DFT results

mBJ run on chalcopyrite ZnSiAs2 in I-42d finished: hole mass (harmonic mean over directions) = 0.241 m_e
PBEsol run on GeSi2O6 in C2, -4.5% biaxial strain in the (001) plane, other dimensions held (remark: doubtful) finished: hole mass (harmonic mean over directions) = 2.464 m_e
r2SCAN run on SrMgSe2 in P4/mmm finished: hole mass (harmonic mean over directions) = 0.374 m_e
PBE+D3(BJ) run on InAlN2 in Pmn21, -1.5% biaxial strain in the (001) plane finished: hole mass (harmonic mean over directions) = 0.428 m_e
r2SCAN+D3(BJ)-ATM run on MgZnO2 in R3m (remark: doubtful) finished: hole mass (harmonic mean over directions) = 0.824 m_e
PBE run on Mg2LaTaN4 in I-4m2 finished: hole mass (harmonic mean over directions) = 0.562 m_e
PBE run on Ba2SrHf3O9 in P-3m1 (remark: doubtful) finished: hole mass (harmonic mean over directions) = 1.226 m_e
r2SCAN run on CdZn3O4 in Cm, under an applied pressure of 12 GPa finished: hole mass (harmonic mean over directions) = 0.460 m_e